{"formula": "a free-standing (110) film of 6 cation layers cut from tetragonal (P42/nmc) Hf0.5Zr0.5O2", "case": "indexed on a 3.6 × 3.6 × 5.2 Å cell, Hf and Zr in alternate planes, with 1 HCl taken up on each face per 26 Å² cell", "xc": "one-shot HSE06 on r2SCAN+rVV10 orbitals and geometries", "remark": "not checked against measurements; the bare film is only metastable; it may have no barrier to the lower form; only metastable", "reaction energy per HCl taken up by the bare film (negative if exothermic) [eV]": -1.613}
{"formula": "t-ZrO2 (001) slab in vacuum (P42/nmc, 6 cation layers)", "case": "indices for (a, b, c) = (3.6, 3.6, 5.2) Å, substitutional NH on O sites, 1 per 26 Å² on each side", "xc": "PBEsol on r2SCAN+rVV10 geometries", "remark": "not checked against measurements; the bare film is only metastable", "E(products) − E(reactants) per O replaced by NH when the bare slab reacts with NH3 and liberates H2O [eV]": 1.031}
{"formula": "Pca2_1 HfO2 (011) slab in vacuum (8 cation layers)", "case": "slab at -3% equibiaxial strain, polar axis along [001], coverage of 1 OH⁻ (positive face) and 1 H⁺ (negative face) per 35 Å²", "xc": "PBEsol on r2SCAN+rVV10 geometries", "remark": "not checked against measurements; the bare film is only metastable; it may have no barrier to the lower form; only metastable", "reaction energy ΔE per +/− charge pair deposited on the surfaces of the adsorbate-free slab, with H2O as reactant (negative if downhill) [eV]": -4.357}